First-principles data

Compound, Space group, Case, Theory, Remark, Result
WNi₄, I4/mmm, -, DFT-LDA, -, formation energy 0.03 eV/atom
NdNi₄Ag, F-43m, -, MACE-MPA-0 (machine-learned potential), -, bulk modulus B0 124 GPa
BaAg₂Al, R-3m, -, PET-MAD-S 1.6 (machine-learned potential), -, formation energy -0.26 eV/atom
ZrP₂O₆F₂, P-3m1, "+3% biaxial strain in the (0001) plane, other dimensions held", HSE06+D3(BJ), -, calculated lowest direct bandgap 5.695 eV; E_strained − E_unstrained 16.87 meV/atom; average in-plane stress (σxx + σyy)/2 (tensile > 0) 6.299 GPa
PbSi3Ge4, Pm, -, GFN1-xTB (tight binding), without LO-TO splitting, top zone-centre optical mode 414 cm⁻¹
ZrMo₂Si₆, C222, -, WC, -, calculated electronic band gap 0.00 eV
A15 Mo3Ge, Pm-3n, -, DFT-LDA, -, density of states N(E) averaged over approximately EF ± 0.4 eV 0.497 states/eV per atom
LiMgP, R-3m, -, r2SCAN meta-GGA, -, formation energy -0.90 eV/atom